DFT results

## the reaction HfF4* + H* → HfF3* + HF* on Si-terminated HfSi(210) (axes b < c < a)
rev-vdW-DF2 results
Hf-F distance in the transition state (breaking bond): 4.64 Å
F-H distance in the transition state (forming bond): 0.95 Å
magnitude of the transition state's imaginary frequency (rigid slab): 46 cm-1
net Bader charge on the adsorbate in the transition state: -0.16 e
zero-point correction to the forward barrier: 0.04 eV

## loss of one F atom from adsorbed Hf(NH)F to the Hf/N-terminated HfN(100) surface, leaving Hf(NH)* and F*
rev-vdW-DF2 results
Hf-F distance in the transition state (breaking bond): 3.52 Å
magnitude of the transition state's imaginary frequency (rigid slab): 105 cm-1
net Bader charge on the adsorbate in the transition state: -0.97 e
zero-point correction to the forward barrier: -0.03 eV